First-principles data

Within HSE06, monoclinic Ta4Pd3Au [Pm, no. 6] (-0.5% (100) biaxial strain) is found to have a calculated band-gap energy of 0.00 eV.
orthorhombic PtCuF4 [Immm, no. 71] (+3% [100] uniaxial strain) was studied in r²SCAN-L, where its mean density of states in a window of roughly ±0.2 eV centred on EF equals 0.382 states/eV per atom, its degree of spin polarisation around EF equals -82.64 % and its largest local spin magnetic moment μ_spin equals 0.540 μ_B.
Within OFR2, trigonal Ti2VSSe5 [P3m1, no. 156] is found to have a mean density of states in a window of roughly ±0.2 eV centred on EF of 0.382 states/eV per atom, a degree of spin polarisation around EF of 44.44 % and a largest local spin magnetic moment μ_spin of 1.224 μ_B.
Within mBJ, tetragonal Al2GeS [I-42d, no. 122] (4 GPa) is found to have an electron effective mass m* of 0.34 m0.
cubic V [Pm-3n, no. 223] was studied in r2SCAN, where its mean density of states in a window of roughly ±0.2 eV centred on EF equals 1.146 states/eV per atom, its Hill-averaged shear modulus GH equals 42.53 GPa, its Young's modulus (Voigt–Reuss–Hill average) equals 119.0 GPa, its C11 equals 251.9 GPa, its C12 equals 166.9 GPa and its C44 equals 42.56 GPa. In the lab, V (Im-3m) shows a shear modulus of 46.4 GPa and a Young's modulus of 127.6 GPa (isotropic).
Within r2SCAN, cubic NiSeTe [P213, no. 198] (7.5 GPa) is found to have a V/N of 18.1 Å³ per atom.
Within HSE06+D3, monoclinic C6Br6 [P21/c, no. 14] (+1.5% (100) biaxial strain) is found to have a calculated band-gap energy of 3.63 eV.
Within r2SCAN, monoclinic Pb3ZrSn2O9 [Cm, no. 8] (remark: doubtful) is found to have a hole effective mass (harmonic mean over directions) of 0.987 m0.
CuNbO3 [P21/c] (+2% biaxial strain in the (001) plane, other dimensions held) was studied in HSE06, where its calculated band-gap energy equals 1.98 eV. Measurements on unstrained CuNbO3 (C2/m) find a band gap of 2.0 eV (approximate value).
AuGaS2 [I-42d] (on the lattice of AgGaS2) was studied in HSE06, where its electron effective mass m* equals 0.12 m0.
Within DD-r²SCANH, monoclinic BeCuGaSe3 [Cc, no. 9] is found to have a calculated band-gap energy of 2.06 eV.
Within r2SCAN, orthorhombic Sc6S2OSe6 [Imm2, no. 44] (-2.4% (001) biaxial strain) is found to have a strain energy per atom of 3.402 meV/atom and an average in-plane stress (σxx + σyy)/2 (tensile > 0) of -0.723 GPa.
cubic AgTi7 [Fm-3m, no. 225] was studied in r2SCAN, where its V/N equals 17.3 Å³ per atom.
orthorhombic SrCuO2 [Cmcm, no. 63] (+2% [010] uniaxial strain) was studied in PBEsol, where its mean density of states in a window of roughly ±0.2 eV centred on EF equals 0.735 states/eV per atom, its degree of spin polarisation around EF equals -1.83 % and its largest local spin magnetic moment μ_spin equals 0.087 μ_B.
orthorhombic Sc4BiTe3 [Pmmm, no. 47] was studied in PBEsol, where its calculated band-gap energy equals 0.00 eV.
Within r2SCAN, KLaAs [Imm2] (at 6 GPa) is found to have an a-axis lattice constant of 4.357 Å, a lattice parameter b of 4.647 Å, a length of lattice vector c of 16.34 Å, a crystallographic density Dx of 5.080 g/cm^3, an average nearest-neighbor distance of 3.032 Å and a shortest center-to-vertex distance in the As coordination polyhedron of 2.927 Å.
tetragonal HfTaGe [I4/mmm, no. 139] was studied in HSE12s, where its C33 equals 334.8 GPa, its C44 equals 92.70 GPa and its Poisson's ratio (Voigt–Reuss–Hill average) equals 0.291.
Within PBEsol, monoclinic Bi2O5 [C2/c, no. 15] (at the lattice parameters of Sb2O5) is found to have a mean density of states in a window of roughly ±0.4 eV centred on EF of 0.331 states/eV per atom.
Within optB86b-vdW, monoclinic TiSnS2Se2 [Cm, no. 8] (-2.4% [010] uniaxial strain) is found to have a mean density of states in a window of roughly ±0.2 eV centred on EF of 0.202 states/eV per atom.
Within r2SCAN, rhombohedral BiRuF6 [R-3, no. 148] is found to have an a-axis lattice constant of 5.220 Å, a length of lattice vector c of 15.12 Å, a crystallographic density Dx of 5.921 g/cm^3 and an average nearest-neighbor distance of 2.034 Å.
Within PBEsol, tetragonal Lu3O4At [P4/mmm, no. 123] is found to have a V/N of 17.0 Å³ per atom.
triclinic C12H12Br2Cl2CuN2 [P-1, no. 2] (+3% (001) biaxial strain) was studied in r²SCAN+D4, where its magnetic moment equals 0.03 μ_B/atom.
Within rev-vdW-DF2, trigonal Ge3Cl2Br4 [P-3m1, no. 164] (+2.4% (0001) biaxial strain) is found to have a V/N of 28.9 Å³ per atom.
monoclinic Fe2Ir3 [C2/m, no. 12] (120° spin spiral) was studied in PBEsol, where its mean density of states in a window of roughly ±0.4 eV centred on EF equals 1.124 states/eV per atom, its largest local spin magnetic moment μ_spin equals 2.142 μ_B and its ΔE vs. the FM-start solution equals -27.49 meV per Fe atom.